The (121) surface of BiNiO3 [P21/m] (ending in 3 O over O) was studied in r2SCAN+U, where its m_loc of the uppermost Ni sites equals 1.62 Bohr magnetons.
Within r²SCAN, the tetragonal Heusler Rh₂CoSb (101) surface (top layer a half-occupied layer of Sb, then Rh) is found to have a m_loc of the uppermost Co sites of 2.23 Bohr magnetons.
Within r2SCAN+U, the La₃VO₅(OH)₃ (001) surface [P2₁/m, #11] (top layer 2 O, then OH₃) is found to have a m_loc of the uppermost V sites of 0.71 Bohr magnetons.
Within r2SCAN+U+rVV10, the (10-10) surface of CsMnI3 [P63/mmc] (ending in CsI over 2 I) is found to have a m_loc of the uppermost Mn sites of 4.60 Bohr magnetons.
the rhombohedral lanthanum orthoferrite (101̄4) surface (top layer O, then LaFeO) was studied in r2SCAN+U, where its m_loc of the uppermost Fe sites equals 3.77 Bohr magnetons.
The (100) surface of GdPt4In [F-43m] (ending in half a plane of Gd over 2 Pt) was studied in r²SCAN, where its m_loc of the uppermost Gd sites equals 7.03 Bohr magnetons.
Within r2SCAN+U, the (001) surface of Sr2MoO4 [Pbca] (ending in half a plane of O over O, Sr2Mo, O, 2 O and O) is found to have a m_loc of the uppermost Mo sites of 0.85 Bohr magnetons.
the rhenium(VI) oxytetrafluoride (100) surface [C2/c, #15] (top layer 2 F, then OF) was studied in r2SCAN+rVV10, where its m_loc of the uppermost Re sites equals 0.34 Bohr magnetons.
the gadolinium diboride (101̄0) surface [P6/mmm, #191] (top layer a half-occupied layer of Gd, then B) was studied in r²SCAN, where its m_loc of the uppermost Gd sites equals 7.05 Bohr magnetons.
the NiCoCr₄S₈ (310) surface [F4̄3m, #216] (top layer a half-occupied layer of S, then Cr (out of NiCoCr₂), a half-occupied layer of S, a half-occupied layer of Cr₂S₄, a half-occupied layer of S, NiCoCr (out of NiCoCr₂), a half-occupied layer of S and Cr₂S₄) was studied in r²SCAN, where its m_loc of the uppermost Cr sites equals 2.31 Bohr magnetons, its m_loc of the uppermost Ni sites equals 0.91 Bohr magnetons and its m_loc of the uppermost Co sites equals 2.36 Bohr magnetons.
the CaCr₂P₂ (101) surface [I4/mmm, #139] (top layer P, then Cr) was studied in r²SCAN, where its m_loc of the uppermost Cr sites equals 3.05 Bohr magnetons.
Within r²SCAN, the BaPtTaO₆ (112̄2) surface [P312, #149] (top layer O, then 2 O) is found to have a m_loc of the uppermost Pt sites of 0.81 Bohr magnetons.
Within r²SCAN, the PbFCl-type gadolinium oxychloride (001) surface (top layer Cl, then Gd) is found to have a m_loc of the uppermost Gd sites of 6.86 Bohr magnetons.
Within r²SCAN, the (10-11) surface of Ti6In2N [P-3m1] (ending in 2 Ti over In) is found to have a m_loc of the uppermost Ti sites of 0.74 Bohr magnetons.
Within r²SCAN, the CrAu₄ (101) surface [I4/m, #87] (top layer a half-occupied layer of Cr, then Au) is found to have a m_loc of the uppermost Cr sites of 3.90 Bohr magnetons.
the HoCoGa (001) surface [Pnma, #62] (top layer Ho, then Ga) was studied in r²SCAN (remark: 4f moments left out), where its m_loc of the uppermost Co sites equals 0.43 Bohr magnetons.
the La₂NiO₃F₂ (110) surface [Cccm, #66] (top layer a half-occupied layer of Ni, then F) was studied in r2SCAN+U, where its m_loc of the uppermost Ni sites equals 1.49 Bohr magnetons.
the Ti₃VC₃ (010) surface [Cmcm, #63] (top layer V, then Ti₂C₃) was studied in r²SCAN, where its m_loc of the uppermost V sites equals 0.80 Bohr magnetons.
Within r²SCAN, the FePt₅ (131) surface [Cmmm, #65] (top layer FePt₅, then FePt₅) is found to have a m_loc of the uppermost Pt sites of 0.28 Bohr magnetons and a m_loc of the uppermost Fe sites of 3.59 Bohr magnetons.
Within r²SCAN, the GdAl₂Si₂ (101̄1) surface [P3̄m1, #164] (top layer Al, then Si) is found to have a m_loc of the uppermost Gd sites of 7.08 Bohr magnetons.
Within r²SCAN, the cubic perovskite BaVO₃ (110) surface (top layer a half-occupied layer of O, then BaVO) is found to have a m_loc of the uppermost V sites of 0.40 Bohr magnetons.
The (10-2) surface of Cu5V2O10 [P21/c] (ending in Cu over O) was studied in r²SCAN, where its m_loc of the uppermost Cu sites equals 0.57 Bohr magnetons.
The (131) surface of Mn5B6 [Cmmm] (ending in B over Mn2B2) was studied in r²SCAN, where its m_loc of the uppermost Mn sites equals 2.84 Bohr magnetons.
Within r2SCAN+U, the Ca₂V₃O₈ (100) surface [C2/m, #12] (top layer Ca, then 4 O) is found to have a m_loc of the uppermost V sites of 0.79 Bohr magnetons.